compound  space group  case  theory  remark  isotropic ²⁷Al HFCC [MHz]  axial hyperfine coupling constant b of ²⁷Al with A∥ = a + 2b [MHz]
AlN  -  missing aluminum atom, charge 0, spin 3/2, about C3v symmetry, nucleus: Al with 4 N at 1.86 to 1.91 Å, 3.13 Å from the atom with the most spin, mean of 3 alike  r2SCAN on HSE06 geometries  the isotropic part lacks core polarization  -6.95  0.29
α-Al2O3  R-3c  interstitial H next to interstitial O, charge 0, spin 1/2, about C1 symmetry, nucleus: Al with 6 O at 1.82 to 2.04 Å, 2.31 Å from the atom with the most spin  DD-PBE0 on HSE06 geometries  this charge is never the stable one; the isotropic part lacks core polarization  -14.2  0.70